Computed values

Ge substituting for one Al atom at a depth of 4.7 Å in Al(111) | r²SCAN+rVV10 on rescaled rev-vdW-DF2 geometries (remark: the same calculation in rev-vdW-DF2 missed its lab check on pure metals) | Ge-for-Al substitution energy vs. solid germanium and aluminum: 0.56 eV
S_Si in CoSi2(111) (Si termination, depth 1.5 Å) | RPBE on rescaled rev-vdW-DF2 geometries (remark: the same calculation in rev-vdW-DF2 missed its lab check on pure metals; the thin clean slab is slightly more stable with its upper planes slid) | substitutional formation energy E_f (μ_S from gaseous H2S minus H2, μ_Si from bulk solid Si): 1.34 eV | E_seg (vs. equivalent site 6.1 Å deep, negative when this site is preferred): -0.07 eV
one Cu atom filling a single Si vacancy 5.0 Å beneath the Ni/Si-terminated (010) facet of NiSi, axis convention b < a < c | BEEF-vdW on rescaled rev-vdW-DF2 geometries (remark: the same calculation in rev-vdW-DF2 missed its lab check on pure metals) | Cu-for-Si substitution energy vs. solid copper and silicon: 1.18 eV
one Ru atom filling a single Si vacancy 3.0 Å beneath the Co/Si-terminated (100) facet of CoSi | r²SCAN+rVV10 on rescaled rev-vdW-DF2 geometries (remark: the same calculation in rev-vdW-DF2 missed its lab check on pure metals; the slab may have a lower magnetic state; the clean slab may be magnetic) | Ru-for-Si substitution energy vs. solid ruthenium and silicon: 2.90 eV
one Br atom filling a single Ta vacancy 4.0 Å beneath the Al-terminated (110) facet of Al3Ta, Br shifts off the site during geometry optimization | RPBE on rescaled rev-vdW-DF2 geometries (remark: the same calculation in rev-vdW-DF2 missed its lab check on pure metals) | reaction energy for substituting Br for Ta, consuming HBr(g) and yielding ½ H2(g) and Ta(s): 3.74 eV
Al in place of one Ru atom 3.0 Å below the Ru(10-10) surface | r²SCAN+rVV10 on rescaled rev-vdW-DF2 geometries (remark: the same calculation in rev-vdW-DF2 missed its lab check on pure metals) | Al-for-Ru substitution energy vs. solid aluminum and ruthenium: -0.65 eV | E_seg (vs. equivalent site 4.6 Å deep, negative when this site is preferred): 0.01 eV
Na on Ru's site in amorphous Ru50Ta50, mean over sites | PBEsol on r²SCAN geometries (remark: not checked against measurements; a learned potential made the glass; only 2 sites gave a value) | site-substitution energy against elemental bulk Na and Ru: 3.34 eV
substitutional Ge at a lattice site 3.4 Å below the ferromagnetic Ni(100) surface | BEEF-vdW on rescaled rev-vdW-DF2 geometries (remark: the same calculation in rev-vdW-DF2 missed its lab check on pure metals) | incorporation energy of Ge in place of Ni with respect to crystalline Ge and ferromagnetic crystalline Ni: -0.79 eV | E_seg (vs. equivalent site 5.2 Å deep, negative when this site is preferred): 0.03 eV
Co in place of one Ir atom 2.2 Å below the Ir(111) surface | BEEF-vdW on rescaled rev-vdW-DF2 geometries (remark: the same calculation in rev-vdW-DF2 missed its lab check on pure metals; its moment differs between functionals, so its structure may too) | formation energy of substitutional Co with respect to elemental solid Ir and ferromagnetic bulk Co: -0.05 eV | E_seg (vs. equivalent site 4.4 Å deep, negative when this site is preferred): -0.26 eV
Si-terminated tetragonal MoSi2(112) with Cu substituted for one first-layer Si atom | r²SCAN+rVV10 on rescaled rev-vdW-DF2 geometries (remark: the same calculation in rev-vdW-DF2 missed its lab check on pure metals; metastable, as the impurity lies lower away from the site) | Cu-for-Si substitution energy vs. solid copper and silicon: 0.85 eV | E_seg (vs. equivalent site 4.4 Å deep, negative when this site is preferred): -0.94 eV
one Sn-for-Si substitution 0.6 Å deep in C54-type TiSi2(111) with Si termination, shortest axis a, longest axis c | rev-vdW-DF2 (remark: this method missed its lab check on pure metals; the clean surface is partly reconstructed) | energy change on replacing one silicon atom with tin (source: solid α-tin, sink: solid silicon): 0.08 eV | E_seg (vs. equivalent site 4.4 Å deep, negative when this site is preferred): -1.22 eV
Ga in place of one Si atom 3.2 Å below the Si-terminated Mo3Si(110) surface | rev-vdW-DF2 (remark: this method missed its lab check on pure metals) | substitution energy E_sub with GaH3 gas minus 3/2 H2 as the Ga reservoir and solid Si as the Si reservoir: -0.97 eV
Mn substituting for one Cu atom at a depth of 4.1 Å in Cu(111) | r²SCAN+rVV10 on rescaled rev-vdW-DF2 geometries (remark: the same calculation in rev-vdW-DF2 missed its lab check on pure metals) | substitution energy relative to an isolated Mn atom and bulk Cu: -3.36 eV
one N atom filling a single Ni vacancy 4.2 Å beneath the Al/Ni-terminated (110) facet of NiAl, N shifts off the site during geometry optimization | BEEF-vdW on rescaled rev-vdW-DF2 geometries (remark: the same calculation in rev-vdW-DF2 missed its lab check on pure metals) | reaction energy for substituting N for Ni, consuming NH3(g) and releasing 3/2 H2(g) and ferromagnetic Ni(s): 2.46 eV
P in place of one N atom 2.4 Å below the N-terminated ε-TaN(10-11) surface | RPBE on rescaled rev-vdW-DF2 geometries (remark: the same calculation in rev-vdW-DF2 missed its lab check on pure metals) | substitution energy (P taken from gaseous PH3 minus 3/2 H2, N returned to gaseous NH3 minus 3/2 H2): 2.68 eV | E_seg (vs. equivalent site 4.8 Å deep, negative when this site is preferred): -0.14 eV
Sn substituting for one Si atom at a depth of 4.4 Å in Si-terminated tetragonal WSi2(112) | r²SCAN+rVV10 on rescaled rev-vdW-DF2 geometries (remark: the same calculation in rev-vdW-DF2 missed its lab check on pure metals) | energy change on replacing one silicon atom with tin (source: solid α-tin, sink: solid silicon): 2.11 eV
Ta substituting for one W atom at a depth of 2.2 Å in W(110) | RPBE on rescaled rev-vdW-DF2 geometries (remark: the same calculation in rev-vdW-DF2 missed its lab check on pure metals) | Ta-for-W substitution energy vs. solid tantalum and tungsten: -0.45 eV | E_seg (vs. equivalent site 4.4 Å deep, negative when this site is preferred): 0.03 eV
Ge substituting for one Ta atom at a depth of 2.2 Å in Ta(110) | r²SCAN+rVV10 on rescaled rev-vdW-DF2 geometries (remark: the same calculation in rev-vdW-DF2 missed its lab check on pure metals) | Ge-for-Ta substitution energy vs. solid germanium and tantalum: -0.14 eV | E_seg (vs. equivalent site 4.6 Å deep, negative when this site is preferred): 0.36 eV
Si-terminated NiSi2(111) with one Si atom in the surface plane replaced by Nb, Nb shifts off the site during geometry optimization | rev-vdW-DF2 (remark: this method missed its lab check on pure metals) | Nb-for-Si substitution energy vs. solid niobium and silicon: 0.50 eV | E_seg (vs. equivalent site 4.6 Å deep, negative when this site is preferred): -0.14 eV
I in place of one Si atom 3.1 Å below the Si-terminated PtSi(011) surface, axes b < a < c | rev-vdW-DF2 (remark: this method missed its lab check on pure metals) | reaction energy for substituting I for Si, consuming HI(g) and yielding ½ H2(g) and Si(s): 3.57 eV | E_seg (vs. equivalent site 5.1 Å deep, negative when this site is preferred): 0.06 eV
B in place of one Ti atom 1.3 Å below the Al-terminated γ-TiAl(110) surface, indices of the four-atom cell | BEEF-vdW on rescaled rev-vdW-DF2 geometries (remark: the same calculation in rev-vdW-DF2 missed its lab check on pure metals; metastable, as a structure with a displaced host atom lies lower) | substitution energy E_sub with BH3 gas minus 3/2 H2 as the B reservoir and solid Ti as the Ti reservoir: 1.06 eV | E_seg (vs. equivalent site 4.2 Å deep, negative when this site is preferred): 0.14 eV
Si-terminated IrSi(011) with one Si atom in the surface plane replaced by Ag, axis convention b < a < c | BEEF-vdW on rescaled rev-vdW-DF2 geometries (remark: the same calculation in rev-vdW-DF2 missed its lab check on pure metals) | Ag-for-Si substitution energy vs. solid silver and silicon: 1.67 eV
Ge in place of one Pd atom 1.9 Å below the Pd(100) surface | r²SCAN+rVV10 on rescaled rev-vdW-DF2 geometries (remark: the same calculation in rev-vdW-DF2 missed its lab check on pure metals) | Ge-for-Pd substitution energy vs. solid germanium and palladium: -1.84 eV | E_seg (vs. equivalent site 3.9 Å deep, negative when this site is preferred): -0.04 eV
one oxygen atom incorporated in MnP-type RhSi at the rhodium lattice site 0.5 Å below the (011) surface terminated by silicon, shortest axis b, longest axis c, oxygen relaxes out of the lattice site | rev-vdW-DF2 (remark: this method missed its lab check on pure metals) | substitutional formation energy E_f (μ_O from gaseous H2O minus H2, μ_Rh from bulk solid Rh): 1.26 eV | E_seg (vs. equivalent site 3.3 Å deep, negative when this site is preferred): -1.13 eV